When a (10-14)-oriented surface of SbSiSe3 in R-3 (top layer Se, then Se, Sb and Si, from the bulk band edges) is calculated with HSE06, the ionization potential is 5.24 eV.
When a (103)-oriented surface of Sc2Cu2Sr3O5S2 in I4/mmm (top layer ScO (out of CuScO2), then O, from the bulk band edges) is calculated with HSE06, the electron affinity is 0.90 eV.
We ran r2SCAN+rVV10 with HSE06 band edges on the H_i defect in fibrous red P (optimal growth conditions for forming the defect) and found that its formation energy with Fermi level in mid gap is 1.20 eV.
When Ti on Sm's site in Sm2Ti2O5S2 in I4/mmm is calculated with r2SCAN with HSE06 band edges (remark: further charges may be stable), the emission width at 300 K (hole capture at charge 0) is 0.43 eV.
We ran r2SCAN on a (001)-oriented surface of DyB2C2 in P4/mbm (top layer B2C2, then Dy) and found that its work function is 5.59 eV.
We ran r2SCAN+rVV10 with HSE06 band edges on the V_Tm defect in TmOI in P4/nmm (optimal growth conditions for forming the defect) (remark: further charges may be stable) and found that its formation energy with Fermi level at valence band top (charge -2) is 8.49 eV and its formation energy with Fermi level at valence band top (charge -3) is 9.73 eV.
When the Bi_Ca defect in V4Bi6CaO20 in P-1 is calculated with r2SCAN with HSE06 band edges (remark: further charges may be stable), the zero phonon line (hole capture at charge 0) is 3.02 eV, the relaxation energy (hole capture at charge 0) is 1.01 eV, the mean phonon energy (hole capture at charge 0) is 65 meV, the classical barrier to nonradiative capture (hole capture at charge 0) is 1.01 eV, the emission peak if radiative (hole capture at charge 0) is 2.01 eV and the emission width at 300 K (hole capture at charge 0) is 0.65 eV.
When the La_Sr defect in CaSrSi in Pnma is calculated with HSE06, the transition level above valence band (+1/0) is 0.86 eV and the transition level below conduction band (+1/0) is 0.00 eV.
We ran HSE06 on the O_i defect in WIn6O12 in R-3 and found that its zero phonon line (electron capture at charge +1) is 2.35 eV, its relaxation energy (electron capture at charge +1) is 1.45 eV, its emission peak if radiative (electron capture at charge +1) is 0.90 eV and its emission width at 300 K (electron capture at charge +1) is 0.88 eV.
We ran r2SCAN+rVV10 on a (010)-oriented surface of Hg2MgSe3 in Imm2 (top layer HgSe, then MgSe) and found that its surface energy is 0.32 J/m2.
When Ti5La5O17 in Pnnm is calculated with r2SCAN, the magnetic moment is 0.01 μB/atom.
When a (100)-oriented surface of InRhHfMg in P4mm (top layer MgHf, then RhIn and, on the other side, top layer RhIn, then MgHf) is calculated with r2SCAN, the mean surface energy is 1.70 J/m² and the mean tensile surface stress averaged over directions is 0.6 N/m.
When a (112)-oriented surface of AuCuCaSi2 in I-4m2 (top layer Si, then CaCuAu) is calculated with r2SCAN, the tensile surface stress averaged over directions is 0.5 N/m.
When a (100)-oriented surface of In2Ca2SrGe in Cmcm (top layer In2Ca2SrGe, then In2Ca2SrGe) is calculated with r2SCAN, the surface energy is 0.79 J/m2.
When the (N_C + P_Si) complex in 4H-SiC in P63mc is calculated with HSE06, the binding energy (positive if they attract) (Fermi level at the valence band's top) is -1.11 eV, the binding energy (positive if they attract) (Fermi level at mid-gap) is -1.11 eV, the binding energy (positive if they attract) (Fermi level at the conduction band's bottom) is 1.12 eV and the binding energy (positive if they attract) (between neutral defects) is 1.12 eV.
When C on O's site next to Ga on Si's site in α-quartz SiO2 in P3221 is calculated with HSE06 (remark: C_O–Ga_Si(+3) can rearrange into a lower defect; C_O–Ga_Si(+3) may not be converged; C_O–Ga_Si can rearrange into a lower defect; the host may rearrange around C_O–Ga_Si(+3)), the metastable transition level above valence band (+3/+2) is 2.26 eV and the metastable transition level below conduction band (+3/+2) is 5.52 eV.